Simulation summary

Q: What does r²SCAN give for Ho₂UO₆ [No. 71] (remark: 4f levels left out)?
A: The calculated least direct gap is 1.95 eV, the calculated band gap with spin-orbit coupling is 1.75 eV and the calculated least direct gap with spin-orbit coupling is 1.84 eV.

Q: What does r2SCAN+rVV10 give for K₂TbDyS₄ [No. 10]?
A: The hole mass (along a) is 0.61 m_e, the hole mass (along b) is 0.61 m_e and the hole mass (normal to the ab plane) is 3.6 m_e.

Task: estimate the r²SCAN result for ZrV(PO₄)₃ [No. 161].
Answer: hole mass (in the ab plane) 6.3 m_e and hole mass (along c) 4.9 m_e

Task: estimate the r2SCAN+rVV10 shifted to the HSE06 gap result for Rb₂NaIn₃Br₆ [No. 12].
Answer: refractive index at 589 nm (along b) 2.04, refractive index at 589 nm (at 31° from a) 2.05 and refractive index at 589 nm (at 12° from c) 2.06